Simulation summary

When gaseous InH(NH2)2⁺ (doublet, cation of: diamidohydridoindium) is calculated with ωB97X-D3(BJ), the lowest Hirshfeld spin population on one amido ligand is 0.02 and the highest Hirshfeld spin population on one amido ligand is 0.96.